{"compound": "GeLaORu", "space_group": "P4/nmm", "method": "r²SCAN+rVV10", "ΔEf [eV per atom]": -1.85}
{"compound": "Ag4Al2La3", "space_group": "C2/m", "method": "r2SCAN", "volume-normalized absorption cross section of a small nanosphere in water (400–700 nm) [μm²/μm³]": 27, "volume-normalized absorption cross section of a small nanosphere in water (700–1350 nm) [μm²/μm³]": 5.5}
{"compound": "Br4CdCsIn", "space_group": "P21/m", "method": "r²SCAN+rVV10", "⟨V_Bader⟩(Cs) [Å^3]": 39.5, "⟨V_Bader⟩(Cd) [Å^3]": 19.9, "⟨V_Bader⟩(In) [Å^3]": 31.9, "⟨V_Bader⟩(Br) [Å^3]": 39.3}
{"compound": "Al3InSr2Zn4", "space_group": "P-4m2", "method": "r2SCAN", "atomic volume [Å³ per atom]": 21.4}